Calculated properties

## InPtMg (I4mm), (100) face, 5.2 Å thin film
HSE results
theoretical band gap: 0.00 eV

## SrIr2In2 (P4/nmm), (100) surface, 6.7 Å film
r²SCAN results
surface energy γ: 1.11 J/m^2

## PbMgCs2 (Cmcm), neutral interstitial He (He_i), 32-atom host supercell, chemical potentials taken from the elemental phases
GGA-PBEsol results
defect formation energy: 0.53 eV

## MnBi2PdO6 (R3)
HSE results
remark: not the ground state
theoretical largest eigenvalue gap in the neighborhood of the Fermi level: 1.501 eV
theoretical energy of the lowest unoccupied state relative to the highest occupied state: 1.501 eV
largest local spin magnetic moment μ_spin: 2.965 Bohr magnetons

## Pd3MgSr2Ge4 (P-4m2), neutral Mg antisite on the Ge site (Mg_Ge) (site 1 of 3), 30-site supercell
BEEF-vdW results
electronic DOS in a window of about ±0.4 eV centered on the Fermi energy: 0.477 states/eV per atom

## Mn2Ga2Ge (P-3m1)
GGA-PBEsol results
electronic DOS in a window of about ±0.4 eV centered on the Fermi energy: 0.611 states/eV per atom
spin polarization near E_F: 17.33 %
largest local spin magnetic moment μ_spin: 1.936 Bohr magnetons

## ordered WSTe0.5Se0.5 (Imm2)
PET-MAD-S 1.6+D3(BJ) (machine-learned potential) results
atomic volume: 20.5 Å^3/atom

## Pd5Co (R32), Ni dopant on a Co site (Ni_Co), sublattice concentration 1/4
r²SCAN results
electronic DOS in a window of about ±0.4 eV centered on the Fermi energy: 1.120 states/eV per atom
spin polarization near E_F: -41.70 %
cell spin magnetic moment: 13.88 Bohr magnetons
largest local spin magnetic moment μ_spin: 2.357 Bohr magnetons

## ordered In0.875Ga0.125P0.125As0.875 (P1), neutral Ga antisite on the As site (Ga_As) (site 4 of 7), 32-atom host supercell, chemical potentials taken from the elemental phases
LDA results
remark: doubtful: it includes the strain energy of another functional's geometry
defect formation energy: 1.53 eV

## SnNbHf2S8 (P2/m)
r²SCAN+D3(BJ) results
lattice parameter along the a axis: 5.873 Å
b: 3.560 Å
lattice constant c: 12.53 Å
ρ_calc: 5.233 g/cm^3
mean NN distance: 2.507 Å
β (conventional cell): 90.01 degrees

## Co5Ta4 (I4/mmm), (100) face, 16.0 Å thin film
HSE results
electronic DOS in a window of about ±0.2 eV centered on the Fermi energy: 0.561 states/eV per atom

## AuAgCa2As2 (P-6m2), (11-20) face, 8.8 Å thin film
HSE12s results
theoretical smallest valence-to-conduction band gap at the same k-point: 1.064 eV

## Zn3N2 (Ia-3), In substituting for Zn, 1 in 24
GGA-PBEsol results
theoretical energy of the lowest unoccupied state relative to the highest occupied state: 0.000 eV

## VO2 (Cmcm), (010) face, 10.4 Å thin film
HSEsol results
total magnetic moment per atom: 0.33 μB/atom

## Rb3SbF6 (R3), Sn dopant on a Sb site (Sn_Sb), sublattice concentration 1/4
r²SCAN results
substitution energy: 0.01 eV

## Ga2InSb3 (C2221), (110) face, 12.0 Å thin film
PBEsol+D3(BJ) results
theoretical band gap: 0.00 eV